DFT results

With r2SCAN+rVV10, we obtain for tetragonal Rb2TiBr5Cl [I4mm, tetragonal] a distance to the next valence band of 0.00 eV.